DFT results

When V₂WAl in P4₂/mmc is calculated with LAK, the E_form is -0.2 eV per atom.